Calculated properties

ZnO, Li(Zn)–Mg(Zn) center, charge 0, spin 1/2, about Cs symmetry, nucleus: Zn with 4 O at 1.94 to 2.01 Å, 2.01 Å from the atom with the most spin, mean of 2 alike by HSE06 hybrid DFT -> quadrupole coupling eQVzz/h of ⁶⁷Zn 18.1 MHz, field-gradient asymmetry η 0.41, net spin on the atom (in its Voronoi cell) 0.007 electrons, net s spin on the atom (in its PAW sphere) -0.005 electrons, net p spin on the atom (in its PAW sphere) -0.006 electrons, net d spin on the atom (in its PAW sphere) 0.019 electrons